Computed values

crystal	symmetry	case	theory	remark	result
monoclinic CsCl2	C2/m, #12	-	evGW0@r²SCAN	-	calculated direct gap E_g,dir 5.262 eV
monoclinic Sn2HfSiO8	C2/m, #12	-	DFT-PBEsol	without LO-TO splitting	top zone-centre optical mode 782 cm⁻¹
tetragonal NbMo4Pt2Rh	P-4m2, #115	-	DFT-PBEsol	without LO-TO splitting	top zone-centre optical mode 258 cm⁻¹
trigonal RbNaAsH	P3m1, #156	in the unit cell of CsNaAsH	DSH	-	calculated band gap E_g 1.69 eV
monoclinic Ag2TiInO4	C2/m, #12	-	DFT-PBEsol	not the ground state	mean atomic volume 13.5 Å³/atom
tetragonal Fe2CrCSn	P4/mmm, #123	ε_[001] = +3%, uniaxial	DFT (r2SCAN)	-	mean transverse normal strain -0.260 %
monoclinic Li2H6S3O	Cm, #8	-	r²SCAN+D3(BJ)	-	mean atomic volume 13.4 Å³/atom
tetragonal IrCuAl6	P4/mmm, #123	-	WC	-	density of states N(E) averaged over approximately E_F ± 0.2 eV 0.371 states/eV per atom